Calculated properties

cubic Sc$_{2}$O$_{3}$ [Ia$\bar{3}$, No. 206], Au hopping between interstitial positions, path: the lowest for long-range travel, charge +1 by DFT-HSE06 (remark: a rival form or path lies close; not checked against measurements) → migration volume (positive if pressure raises the barrier) 7.0 Å3, lowest slope of migration energy vs. tensile biaxial strain in the (001) plane among hop orientations -125 meV/%, maximum ∂E$_{m}$/∂ε$_{biax}$ over orientations, (001) plane, tensile strain positive -47 meV/%, lower limit over orientations of the slope of hopping barrier versus tensile strain, uniaxial loading along [110] -151 meV/%, maximum strain derivative of the migration barrier over orientations, uniaxial stress along [110] (tensile strain positive) 78 meV/%